DFT results

Within r²SCAN-D4//PBE0-D3(BJ), the gas-phase reaction Mg(NMe2)2 + NH3 → Mg(NH2)(NMe2) + HNMe2 (remark: not checked against measurements) is found to have an enthalpy of reaction at 298 K of -10.5 kJ/mol.
Within LAK on r²SCAN geometries, a Zn atom (bonded to 4 O; 3.59 Å from the defect) at an O vacancy (charge +2; the missing O was bonded to 1 Ga and 3 Zn; nearest metals Zn at 1.8 Å, Zn at 2.3 Å, Zn at 2.3 Å, Ga at 2.3 Å and Ga at 3.2 Å) in a-InGaZnO (In:Ga:Zn = 1:1:4) (remark: such values missed their lab check; a learned potential made the glass; includes a lasting rearrangement of the glass) is found to have a zinc-67 quadrupolar coupling C_Q of 16.6 MHz.
Within HISS, an O vacancy with one H inside, in amorphous GaZnO (cation ratio Ga:Zn = 5:1) (site mean) (remark: a learned potential made the glass; not checked against measurements) is found to have a charge-state transition level (−/+) under the CBM of 0.22 eV and an E_CBM − ε(+1/-1), with any energy-lowering hop made in each charge state of 0.14 eV.
An iridium-for-silicon substitution in quartz (silicon dioxide) [P3221] (most stable geometry for each charge state) was studied in hybrid DFT (HSE06) (remark: the supercell may bias an open shell's anisotropy; not checked against measurements), where its (0/-1) charge transition level above the VBM at -1.5% hydrostatic volume change equals 4.412 eV, its (0/-1) charge transition level above the VBM at +1.5% hydrostatic volume change equals 4.537 eV, its (0/-1) charge transition level above the VBM at -2% biaxial strain in the (001) plane equals 4.283 eV, its (0/-1) charge transition level above the VBM at +2% biaxial strain in the (001) plane equals 4.620 eV, its defect level E(0/-1) − Ev in the most stable orientation, uniaxially stressed along [100] to -1% strain equals 4.446 eV and its defect level E(0/-1) − Ev in the most stable orientation, uniaxially stressed along [100] to +1% strain equals 4.471 eV.
the aqueous oxidation of the Si-Si bond of Si(SiH3)(OH)F-SiH3 (a cluster model of silicon) by peracetic acid (3 further explicit waters, etchant at 1 mol/L, multistep oxidation) was studied in ωB97M-V/SMD//B3LYP-D4 (remark: this method missed its lab check; the change with temperature is unreliable), where its Gibbs free energy of activation ΔG‡ at 80 °C for the greatest climb from the reactants or any previously reached minimum equals 72.6 kJ/mol and its per-bond log10 TST rate (rate in s⁻¹) for 1 M etchant at T = 80 °C equals 2.1.
Interstitial H next to interstitial H in zinc-blende ZnSe [F-43m] (in its lowest form at each charge) was studied in hybrid DFT (HSE06) (remark: not checked against measurements), where its minimum principal component of the elastic dipole tensor for q = 0 (positive = expansive) equals 2.2 eV, its intermediate eigenvalue of the elastic dipole tensor in charge state 0 (positive for lattice expansion) equals 2.7 eV and its largest principal value of the elastic dipole tensor in charge state 0 (positive for lattice expansion) equals 2.7 eV.
the gas-phase dissociative ionization e⁻ + Ir(EtCp)(C2H4)2 → Ir(C2H4)2⁺ + EtCp + 2 e⁻ was studied in PBE0-D3(BJ)//ωB97X-D3(BJ) (remark: not checked against measurements; a ground state's spin is unsure), where its minimum energy thermochemically required for the reaction at 0 K equals 11.22 eV.
Within DFT (r2SCAN), an O atom (neighbours Zn at 1.99 Å (which has 4 O), Zn at 2.01 Å (4 O), Zn at 2.02 Å (3 O), In at 2.16 Å (6 O); 2.89 Å from the defect) at an O vacancy (charge +1; the missing O was bonded to 1 In and 2 Zn; nearest metals Zn at 1.7 Å, Zn at 1.9 Å, In at 2.4 Å, In at 3.4 Å and Zn at 3.6 Å) in amorphous In-Zn oxide (In:Zn = 1:1) (remark: a learned potential made the glass; it may ionize in a larger cell; this form is never the stable one in HSE06) is found to have a s-orbital spin population in the atom's PAW sphere of 0.003 electrons and a p contribution to the atom's net spin in its projector augmented-wave (PAW) sphere of 0.030 electrons.
Within r²SCAN+rVV10 on rescaled r²SCAN geometries, F trapped at a vacancy in Pt [Fm-3m] (remark: not checked against measurements; run without spin, though r2SCAN would give the crystal moments) is found to have a log₁₀ cv for 50% F trapping at 100 °C (cv in vacancies per host atom) of -39.2, a log₁₀ cv for 50% F trapping at 400 °C (cv in vacancies per host atom) of -22.1 and a log₁₀ cv for 50% F trapping at 800 °C (cv in vacancies per host atom) of -14.2.
Within DD-r²SCAN + one-dimensional multiphonon theory with HSE06 coupling, a bromine-for-oxygen substitution in alpha-aluminium oxide [R-3c] (overall spin moment 0 μB when the defect charge is +1, 1 μB when it is 0) (remark: one charge is never the lowest (negative U); one vibration describes it poorly; from an extrapolated curve; other routes probably dominate; such values missed their lab check badly, and real capture can be far faster) is found to have an electron capture cross section by direct multiphonon emission at 300 K for the defect in charge state +1 of 2.1e-19 cm².
ZnEt2 adsorbed on amorphous HfO2 with 6.7 OH per nm² (associative (non-dissociative) adsorption at 0.84 nm⁻²) was studied in RPA@PBEsol//r²SCAN+rVV10 (remark: not checked against measurements; one small patch, and a learned potential made the glass), where its adsorption energy (negative if bound) equals -0.70 eV.
An aluminum-for-arsenic substitution in monoclinic arsenic(III) selenide (occupying 4e with 3 Se neighbours at an average 2.42 Å) was studied in r²SCAN+rVV10 with HSE06 band edges (remark: a lower state may be missing; such peaks were too low in GaN), where its peak emission energy Eem for hole capture at charge -2 (if radiative) equals 0.60 eV.
Within transition-state theory on r²SCAN+rVV10, dicarbonyl(cyclopentadienyl)(ethyl)ruthenium adsorbed on Si(100)-2×1:H, with a single H on every dimer atom (1.18 nm² supercell) (remark: not checked against measurements) is found to have a log10 of the rate constant for non-dissociative desorption in s⁻¹ at 150 °C of 12.6.
Within r²SCAN+rVV10, Sn(NMe2)4 adsorbed on Ru(0001), with a full layer of H in fcc hollows (associative (non-dissociative) adsorption at 0.99 nm⁻²) (remark: not checked against measurements; at best metastable, as a reacted form is lower in r2SCAN+rVV10) is found to have an adsorption energy (negative if bound) of -1.05 eV.
the gas-phase ion-pair formation e⁻ + GaBr3(NCMe) → GaBr3⁻ + MeCN⁺ + e⁻ (NCMe: acetonitrile) was studied in B2GP-PLYP-D3(BJ)//ωB97X-D3(BJ) (remark: not checked against measurements), where its minimum energy thermochemically required for the reaction at 0 K equals 10.97 eV.
Within r²SCAN+rVV10, AlCl3 adsorption on fluorinated β-Ga2O3(010) (2.9 F_t and 8.7 F_br per nm²) (associative (non-dissociative) adsorption at 0.73 nm⁻²) (remark: the surface is metastable, as it has a lower form) is found to have a shortest bond from adsorbate Cl to surface Ga of 2.48 Å, a shortest bond from adsorbate Al to surface F of 1.74 Å and a largest change in Al-Cl bond length on adsorption of 0.121 Å.
the 82° (-1 3 -2)/(-1 0 1) asymmetric grain boundary in C54-TiSi2 (with a the shortest axis and c the longest) was studied in DFT (r2SCAN) (remark: a lower structure may exist), where its largest Voronoi-vertex distance to the nearest nucleus equals 2.03 Å.
Within PBEsol ΔSCF on r²SCAN+rVV10 geometries, a C atom (in C3H9Si; bonded to 3 H and Si; one of 2 alike) of reacted SiMe4 (split into C3H9Si (on Al and N) and CH3 (on Al)) on bare AlN(10-10) surface (areal coverage of 1.08 per square nanometer) (remark: its lab check passed, but had no case like this; other products may be lower) is found to have an EB(C 1s) (adsorbate-free surface E_vac = 0, calibrated to one experimental line) of 289.04 eV.
gaseous La(NH2)2 (name: diamidolanthanum) was studied in CCSD(T)//ωB97X-D3(BJ) (remark: not checked against measurements), where its vertical ionization energy equals 5.01 eV, its AIE equals 4.89 eV, its vertical electron affinity equals 0.78 eV, its adiabatic electron affinity equals 0.81 eV and its VDE (anion) equals 0.83 eV.
Ti(CH3C(CH2)CH3)I3* dissociation to TiI3* and CH3C(CH2)CH3* on Al-terminated Al3Ti(110) was studied in rev-vdW-DF2 (remark: this method missed its lab check; the saddle has no imaginary mode on a rigid slab), where its activation energy (Ea) relative to the adsorbed reactant state equals 0.28 eV.
Within RPBE on rescaled r²SCAN geometries, a freestanding [111]-oriented nanowire, 0.42 nm in diameter, of cobalt monosilicide [P213] (wire stoichiometry Co5Si5, 10 atoms in the 1D unit cell) (remark: this method missed its lab check on elements' work functions; partly reconstructed from the ideal cut) is found to have a Φ of 4.52 eV.
An In atom (bonded to 5 O and 1 H; to 6 O without the defect; 2.22 Å from the defect) at an O vacancy holding one H (charge +1; as H on metal; the missing O was bonded to 3 In; nearest metals In at 2.0 Å, In at 2.1 Å, In at 2.2 Å, In at 3.2 Å and Ga at 3.6 Å) in amorphous In-Ga-Zn oxide (In:Ga:Zn = 3:1:1) was studied in DFT (r2SCAN) (remark: not checked against measurements; a learned potential made the glass; without the cell's charged background, about 0.2 eV higher per unit of positive charge; with the core hole its sign may differ), where its initial-state In 1s core-level binding energy shift relative to the In average in the defect-free film equals 0.18 eV and its defect-induced initial-state shift in the In 1s binding energy of the same atom equals 0.61 eV.
An In atom (bonded to 6 O; 3.68 Å from the defect) at an O vacancy (charge +2; the missing O was bonded to 2 In and 2 Zn; nearest metals Zn at 2.2 Å, Zn at 2.4 Å, In at 2.5 Å, In at 2.7 Å and Ga at 2.9 Å) in a-InGaZnO (In:Ga:Zn = 2:1:1) was studied in HSE06 on r²SCAN geometries (remark: such values missed their lab check, which had only other elements; a learned potential made the glass; includes a lasting rearrangement of the glass; the sign means little, as η is near 1), where its indium-115 quadrupolar coupling C_Q equals -147 MHz.
Within DFT (r2SCAN), a free-standing 0.61 nm thick (111) film of CoSi2 [Fm-3m] (6 atomic layers, both faces Si-terminated and cut 0.77 Å above the next Co layer, with 8.2 N atoms/nm² adsorbed in an ordered layer on the top face, 300 K, current along [1-21]) (remark: not checked against measurements; the adsorbed layer is unstable against desorbing as molecules) is found to have a ballistic Landauer conductance per width of 5.33 G₀/nm, a ballistic Landauer conductance per cross-sectional area G/A of 0.673 ×10¹⁵ S/m², a ballistic conductance per unit area normalised by its bulk value of 0.829, a fraction of bulk conductivity at the same constant scattering time of 0.452 and a ballistic conductance ratio G/G_clean (same crystallographic direction) of 0.649.
An In atom (bonded to 5 O; to 6 O without the defect; 2.45 Å from the defect) at an O vacancy (charge +2; the missing O was bonded to 1 In, 1 Ga and 2 Zn; nearest metals Zn at 2.4 Å, In at 2.5 Å, Zn at 2.7 Å, Zn at 2.9 Å and Ga at 3.0 Å) in a-InGaZnO (In:Ga:Zn = 1:1:2) was studied in LAK on r²SCAN geometries (remark: such values missed their lab check, which had only other elements; a learned potential made the glass; includes a lasting rearrangement of the glass; the sign means little, as η is near 1), where its indium-115 quadrupolar coupling C_Q equals -265 MHz.
layered hexagonal (held flat) GaN with compensating vacancies on 4.17% of the cation sites and compensating vacancies on 4.17% of the N sites (Ga46N46 cell at its equilibrium lattice parameters) was studied in DFT (r2SCAN), where its unit-cell parameter a equals 3.311 Å and its unit-cell edge c equals 4.728 Å.
The reaction [C5H7O2]* + Mo(NMe2)4 → NMe2* + [C5H7O2]Mo(NMe2)3* (Mo(NMe2)4 = tetrakis(dimethylamido)molybdenum) at a full inhibitor layer of acetylacetone (enol) (bound by Hacac → C5H7O2* + ½ H2; 2.7 per nm²) on clean tungsten (110) surface (lateral cell area 1.48 nm², under 10 Pa of gas) was studied in transition-state theory on r²SCAN+rVV10 (remark: not checked against measurements; from a constrained structure, not a true saddle; the final products' energy is unknown; with estimated vibrations), where its common logarithm of the net per-site reaction rate in s⁻¹ at 150 °C, competition from other reactions ignored equals -49.5, its common logarithm of the net per-site reaction rate in s⁻¹ at 250 °C, competition from other reactions ignored equals -41.2 and its common logarithm of the net per-site reaction rate in s⁻¹ at 350 °C, competition from other reactions ignored equals -35.6.
Within scalar-relativistic MP2, an isolated neutral P–Y atom pair (lowest state found, referenced to the free atoms) (remark: not checked against measurements) is found to have a pair interaction energy at an interatomic distance of 0.25 Å of 6621.4 eV, a pair interaction energy at an interatomic distance of 0.3 Å of 4315.3 eV, a pair interaction energy at an interatomic distance of 0.35 Å of 2975.2 eV, a pair interaction energy at an interatomic distance of 0.4 Å of 2147.7 eV, a pair interaction energy at an interatomic distance of 0.45 Å of 1578.9 eV and a pair interaction energy at an interatomic distance of 0.5 Å of 1155.4 eV.
Within DFT (r2SCAN), an In atom (bonded to 5 O; to 6 O without the defect; 3.91 Å from the defect) at interstitial H (charge -1; as a hydroxyl; nearest metals Zn at 2.4 Å, Zn at 2.5 Å, In at 2.5 Å, Zn at 2.5 Å and In at 2.9 Å) in amorphous In-Ga-Zn oxide (In:Ga:Zn = 5:1:6) (remark: such values missed their lab check, which had only other elements; a learned potential made the glass; metals trap two of the electrons, and in HSE06 such forms are almost never as stable as charge +1; includes a lasting rearrangement of the glass) is found to have an indium-115 quadrupolar coupling C_Q of 89 MHz and a quadrupolar asymmetry of 0.62.
Within ωB97X-D3(BJ), the reactant complex of the gas-phase silylation AlCl3 + SiHCl3 → Al(SiCl3)Cl2 + HCl (singlet) is found to have a relative entropy at 298 K and 1 bar (vs. separated reactants) of -147.9 J/(mol K), a d(Al–Cl) of the additional bond between the reactants of 2.45 Å, a bond order (Mayer) of the additional Al···Cl bonding interaction between the reactants of 0.43 and an overall charge on the first reactant's atoms by Hirshfeld (stockholder) partitioning of -0.24 e.
Within rev-vdW-DF2, N in place of one Ni atom in the top plane of the ferromagnetic Ni(111) surface (N relaxes off the site) (remark: metastable, as the impurity lies lower away from the site) is found to have a h_N above the clean-surface top atomic plane of -0.02 Å, a shift of N from its lattice site of 1.08 Å, a shortest N–Ni distance of 1.76 Å, an AIM atomic charge q_N of -0.85 e, a change in the slab's magnetic moment of -2.2 μB and a maximal displacement magnitude among host atoms of 0.45 Å.
a single W adatom on monolayer WSe2 (unreacted with the surface) was studied in r²SCAN+rVV10 (remark: this method missed its lab check; rests on an intact structure that is metastable against reacting with the surface), where its E_bind vs. free atom (> 0 if bound) equals 1.18 eV.